Simulation summary

We ran r2SCAN meta-GGA on tetragonal Co5 Ga2 Mn1 (space group I4/mmm) (-2% biaxial strain in the (110) plane) and found that its magnetization M is 1.30 μB/atom. We ran vdW-DF-cx on tetragonal Ba1 La1 Mn2 S5 (space group P4/mmm) (+1.5% biaxial strain in the (001) plane) and found that its magnetization M is 0.96 μB/atom. We ran DFT (PBEsol) on tetragonal Fe8 Pt1 (space group I4/mmm) (spins ferromagnetic) and found that its magnetization M is 2.24 μB/atom. When rhombohedral Br6 Mo1 V1 (space group R-3) is calculated with r2SCAN meta-GGA, the magnetization M is 0.62 μB/atom. We ran HSE06 hybrid DFT on monoclinic Co6 Cu2 Ir1 Ru6 (space group Cm) (+0.8% uniaxial strain along [001]) (remark: not the ground state) and found that its magnetization M is 1.43 μB/atom. We ran SOGGA11 on Co3Pt5 (space group Cmmm) (spins alternating (100) planes) and found that its magnetization M is 0.00 μB/atom. When monoclinic Mg2 O3 V1 (space group C2/m) is calculated with rMS-RPBEl, the magnetization M is 0.00 μB/atom. We ran DFT (PBEsol) on Ca2MnSe3 (space group Cmcm) (spins ferromagnetic) and found that its magnetization M is 0.83 μB/atom. When orthorhombic Co7 Ni2 (space group Immm) (-1% biaxial strain in the (100) plane) is calculated with r2SCAN meta-GGA, the magnetization M is 1.58 μB/atom. We ran DFT-LDA on orthorhombic Co2 Se1 (space group Cmcm) (on the lattice of Co2Te) and found that its magnetization M is 0.69 μB/atom. We ran AM05 on rhombohedral C4 Cr2 Ta1 Zr1 (space group R-3m) and found that its magnetization M is 0.32 μB/atom. We ran BEEF-vdW on tetragonal C1 Ge4 Sn1 V4 (space group I-4m2) and found that its magnetization M is 0.41 μB/atom. When rhombohedral Mg2 Mn2 S3 Te1 (space group R3m) is calculated with DFT (PBEsol), the magnetization M is 1.25 μB/atom. We ran DFT (PBEsol) on orthorhombic Nb1 O8 V1 Zr2 (space group Cmm2) and found that its magnetization M is 0.17 μB/atom. When Ag2CoSiTe4 (space group I-42m) (+1.6% biaxial strain in the (001) plane) is calculated with vdW-DF-cx, the magnetization M is 0.36 μB/atom. We ran DFT (PBEsol) on Co4NiCu3 (space group R-3m) and found that its magnetization M is 0.88 μB/atom.